Calculations on Mg2Sc6N (Fm-3m) with DFT (r2SCAN) yield a shear modulus μ of 47 GPa and a modulus of elasticity in tension of 114 GPa.
Calculations on Ca3Mg2FeC6O18 (P-1) with r2SCAN+U yield a shear modulus μ of 42 GPa and a modulus of elasticity in tension of 111 GPa.
With r2SCAN+rVV10, we obtain for V4TaSb4 (I4/m) a shear modulus μ of 50 GPa and a modulus of elasticity in tension of 118 GPa.
Calculations on Ag2Pd6S (Fm-3m) with DFT (r2SCAN) yield a shear modulus μ of 23 GPa and a modulus of elasticity in tension of 66 GPa.
Calculations on MgNa2GeTe4 (I-42m) with DFT (r2SCAN) yield a shear modulus μ of 6 GPa and a modulus of elasticity in tension of 17 GPa.
With r2SCAN+rVV10, we obtain for Ag2Tl2GeTe4 (Fmm2) a shear modulus μ of 13 GPa and a modulus of elasticity in tension of 34 GPa.
Calculations on La2PbTe4 (I-42d) with r2SCAN+rVV10 yield a shear modulus μ of 23 GPa and a modulus of elasticity in tension of 60 GPa.
With DFT (r2SCAN), we obtain for Mg2BaF6 (P4/mmm) a shear modulus μ of 29 GPa and a modulus of elasticity in tension of 77 GPa.
With DFT (r2SCAN), we obtain for RuMgF6 (R-3) a shear modulus μ of 30 GPa and a modulus of elasticity in tension of 67 GPa.
Calculations on Zn2SnGeAs4 (I-4) with DFT (r2SCAN) yield a shear modulus μ of 39 GPa and a modulus of elasticity in tension of 98 GPa.
With r2SCAN+rVV10, we obtain for Zr3Hf2Ge2Sb2 (Cmcm) a shear modulus μ of 82 GPa and a modulus of elasticity in tension of 203 GPa.
With DFT (r2SCAN), we obtain for Sn2Ti5 (R-3m) a shear modulus μ of 55 GPa and a modulus of elasticity in tension of 140 GPa.
Calculations on YTlP2Se6 (P2_1) with DFT (r2SCAN) yield a shear modulus μ of 13 GPa and a modulus of elasticity in tension of 33 GPa.
Calculations on Sc2GeO5 (P2_1/c) with DFT (r2SCAN) yield a shear modulus μ of 69 GPa and a modulus of elasticity in tension of 178 GPa.
With DFT (r2SCAN), we obtain for Os2Sr3O9 (R-3m) a shear modulus μ of 57 GPa and a modulus of elasticity in tension of 149 GPa.
With DFT (r2SCAN), we obtain for Pd3Te (I-4) a shear modulus μ of 12 GPa and a modulus of elasticity in tension of 34 GPa.
Calculations on HfTeO5 (C2/c) with r2SCAN+rVV10 yield a shear modulus μ of 113 GPa and a modulus of elasticity in tension of 289 GPa.
With DFT (r2SCAN), we obtain for Fe4LuB (P6/mmm) a shear modulus μ of 93 GPa and a modulus of elasticity in tension of 235 GPa.
Calculations on CoGe2 (cobalt digermanide) (Fm-3m) with DFT (r2SCAN) yield a shear modulus μ of 41 GPa and a modulus of elasticity in tension of 112 GPa.
With r2SCAN+rVV10, we obtain for CsSbO3 (Fd-3m) a shear modulus μ of 77 GPa and a modulus of elasticity in tension of 193 GPa.
Calculations on Mg2CdSeS2 (Cmc21) with DFT (r2SCAN) yield a shear modulus μ of 18 GPa and a modulus of elasticity in tension of 50 GPa.
Calculations on Cu3Pt4Ge (I4/mmm) with DFT (r2SCAN) yield a shear modulus μ of 63 GPa and a modulus of elasticity in tension of 171 GPa.
With r2SCAN+rVV10, we obtain for BiAgCa (P6_3mc) a shear modulus μ of 28 GPa and a modulus of elasticity in tension of 72 GPa.
With DFT (r2SCAN), we obtain for MoTiC2 (R-3m) a shear modulus μ of 219 GPa and a modulus of elasticity in tension of 531 GPa.